DFT results

| formula | case | functional | remark | Fermi contact term for ¹¹⁵In [MHz] | principal ¹¹⁵In hyperfine coupling constant of least magnitude [MHz] | second-strongest principal hyperfine coupling to the indium-115 nucleus [MHz] | largest-magnitude principal value of the ¹¹⁵In hyperfine tensor [MHz] |
|---|---|---|---|---|---|---|---|
| amorphous InGaZnO4 of low density (5.53 g/cm³) | In atom (neighbours O at 2.08, 2.13, 2.14, 2.41 and 2.58 Å; nearest metal Ga at 3.10 Å; 1.93 Å from the defect) with the most spin in its sphere at an O vacancy holding one H (charge 0; as H on metal; the missing O was bonded to 3 In and 1 Ga; nearest metals In at 1.9 Å, Zn at 2.1 Å, In at 2.3 Å, Ga at 3.0 Å and Ga at 3.5 Å) | r2SCAN | not checked against measurements; a learned potential made the glass; this method's Ga and In couplings were 30 to 70% too small in two measured radicals; the isotropic part lacks core polarization; this form is never the stable one in HSE06 | 3813 | 3745 | 3750 | 3944 |
| a-InZnO (In:Zn = 1:2) | In atom (neighbours O at 2.08, 2.08, 2.15, 2.18 and 2.23 Å; nearest metal Zn at 3.10 Å; 4.15 Å from the defect) at an O vacancy (charge +1; the missing O was bonded to 2 In and 2 Zn; nearest metals In at 1.7 Å, Zn at 2.2 Å, Zn at 2.5 Å, In at 2.6 Å and Zn at 2.9 Å) | LAK on r²SCAN geometries | not checked against measurements; a learned potential made the glass; it may ionize in a larger cell; the isotropic part lacks core polarization; this form is never the stable one in HSE06 | 41.3 | 38.7 | 39.6 | 45.7 |
| amorphous InGaZnO_x (In/Ga/Zn molar ratio 3/1/1) | In atom (neighbours O at 2.09, 2.11, 2.15 and 2.21 Å; nearest metal In at 3.15 Å; 2.01 Å from the defect) with the most spin in its sphere at an O vacancy holding one H (charge 0; as H on metal; the missing O was bonded to 2 In, 1 Ga and 1 Zn; nearest metals In at 2.0 Å, In at 2.1 Å, In at 2.5 Å, Zn at 2.6 Å and Ga at 3.2 Å) | HSE06 on r²SCAN geometries | not checked against measurements; a learned potential made the glass; this method's Ga and In couplings were 30 to 70% too small in two measured radicals; the isotropic part lacks core polarization; this form is never the stable one in HSE06 | 2507 | 2433 | 2436 | 2652 |
| amorphous InGaZnO_x (In/Ga/Zn molar ratio 2/3/1) | In atom (neighbours O at 2.07, 2.09, 2.09, 2.16 and 2.32 Å; nearest metal Ga at 3.11 Å; 2.13 Å from the defect) at an O vacancy (charge +1; the missing O was bonded to 1 In and 2 Ga; nearest metals Ga at 1.7 Å, In at 2.1 Å, Ga at 2.6 Å, Ga at 2.6 Å and Ga at 3.4 Å) | r2SCAN | not checked against measurements; a learned potential made the glass; this method's Ga and In couplings were 30 to 70% too small in two measured radicals; the isotropic part lacks core polarization; this form is never the stable one in HSE06 | 334 | 313 | 314 | 376 |
| amorphous InGaZnO_x (In/Ga/Zn molar ratio 1/1/2) | In atom (neighbours O at 2.08, 2.09, 2.15 and 2.17 Å; nearest metal Zn at 3.35 Å; 2.25 Å from the defect) at an O vacancy (charge +1; the missing O was bonded to 2 In and 2 Zn; nearest metals Zn at 1.7 Å, In at 2.3 Å, In at 2.8 Å, Zn at 3.1 Å and Ga at 3.1 Å) | LAK on r²SCAN geometries | not checked against measurements; a learned potential made the glass; it may ionize in a larger cell; the isotropic part lacks core polarization; this form is never the stable one in HSE06 | 103 | 100 | 102 | 106 |
| amorphous InGaZnO_x (In/Ga/Zn molar ratio 4/1/1) | In atom (neighbours O at 2.03, 2.07, 2.11 and 2.13 Å; nearest metal Ga at 3.25 Å; 2.49 Å from the defect) at an O vacancy (charge +1; the missing O was bonded to 4 In; nearest metals In at 2.2 Å, In at 2.3 Å, In at 2.5 Å, In at 2.7 Å and Ga at 3.3 Å) | HSE06 on r²SCAN geometries | not checked against measurements; a learned potential made the glass; it may ionize in a larger cell; this method's Ga and In couplings were 30 to 70% too small in two measured radicals; the isotropic part lacks core polarization; this form is never the stable one in HSE06 | 175 | 172 | 173 | 180 |
| a-InGaO (In:Ga = 3:1) | In atom (neighbours O at 2.09, 2.10, 2.13, 2.21 and 2.21 Å; nearest metal In at 3.24 Å; 2.32 Å from the defect) at an O vacancy (charge +1; the missing O was bonded to 3 In and 1 Ga; nearest metals Ga at 1.8 Å, In at 2.3 Å, In at 2.4 Å, In at 3.2 Å and In at 3.7 Å) | LAK on r²SCAN geometries | not checked against measurements; a learned potential made the glass; it may ionize in a larger cell; the isotropic part lacks core polarization; this form is never the stable one in HSE06 | 107 | 96.0 | 98.0 | 126 |
| amorphous InGaZnO_x (In/Ga/Zn molar ratio 2/1/3) | In atom (neighbours O at 2.11, 2.15, 2.16 and 2.22 Å; nearest metal In at 3.02 Å; 3.68 Å from the defect) with the most spin in its sphere at an O vacancy holding one H (charge 0; as H on metal; the missing O was bonded to 3 In and 1 Zn; nearest metals In at 2.0 Å, In at 2.1 Å, Zn at 2.4 Å, Zn at 3.2 Å and Zn at 3.2 Å) | r2SCAN | not checked against measurements; a learned potential made the glass; it may ionize in a larger cell; this method's Ga and In couplings were 30 to 70% too small in two measured radicals; the isotropic part lacks core polarization; this form is never the stable one in HSE06 | 2885 | 2834 | 2836 | 2984 |
| amorphous InGaZnO_x (In/Ga/Zn molar ratio 2/1/1) | In atom (neighbours O at 2.11, 2.13, 2.15, 2.28, 2.29 and 2.48 Å; H at 2.03 Å; nearest metal Zn at 2.87 Å; 2.03 Å from the defect) at an O vacancy holding one H (charge 0; as H on metal; the missing O was bonded to 3 In and 1 Zn; nearest metals In at 1.8 Å, Zn at 2.1 Å, In at 2.2 Å, In at 2.4 Å and Ga at 3.3 Å) | LAK on r²SCAN geometries | not checked against measurements; a learned potential made the glass; it may ionize in a larger cell; the isotropic part lacks core polarization; this form is never the stable one in HSE06 | 73.0 | 63.0 | 64.0 | 91.0 |
| amorphous In-Ga-Zn oxide (In:Ga:Zn = 1:2:1) | In atom (neighbours O at 2.14, 2.15, 2.22 and 2.30 Å; nearest metal Zn at 2.96 Å; 2.39 Å from the defect) with the most spin in its sphere at an O vacancy (charge +1; the missing O was bonded to 3 In and 1 Ga; nearest metals In at 2.4 Å, In at 2.4 Å, In at 2.6 Å, Ga at 2.9 Å and Zn at 3.1 Å) | LAK on r²SCAN geometries | not checked against measurements; a learned potential made the glass; it may ionize in a larger cell; the isotropic part lacks core polarization; this form is never the stable one in HSE06 | 5403 | 5348 | 5366 | 5494 |
| amorphous InGaZnO_x (In/Ga/Zn molar ratio 2/1/2) | In atom (neighbours O at 2.06, 2.16, 2.17, 2.26, 2.32 and 2.55 Å; nearest metal Zn at 3.23 Å; 5.55 Å from the defect) at an O vacancy (charge +1; the missing O was bonded to 1 In, 1 Ga and 1 Zn; nearest metals In at 2.1 Å, Zn at 2.2 Å, Ga at 2.5 Å, Zn at 3.4 Å and Zn at 3.5 Å) | LAK on r²SCAN geometries | not checked against measurements; a learned potential made the glass; it may ionize in a larger cell; the isotropic part lacks core polarization; this form is never the stable one in HSE06 | 91.0 | 89.0 | 89.0 | 94.0 |
| a-InZnO (In:Zn = 1:1) | In atom (neighbours O at 2.06, 2.15, 2.18, 2.23 and 2.26 Å; nearest metal Zn at 3.03 Å; 2.23 Å from the defect) at an O vacancy (charge +1; the missing O was bonded to 2 In and 1 Zn; nearest metals In at 2.0 Å, Zn at 2.1 Å, In at 2.2 Å, In at 3.1 Å and In at 3.3 Å) | HSE06 on r²SCAN geometries | not checked against measurements; a learned potential made the glass; it may ionize in a larger cell; this method's Ga and In couplings were 30 to 70% too small in two measured radicals; the isotropic part lacks core polarization; this form is never the stable one in HSE06 | 203 | 191 | 193 | 224 |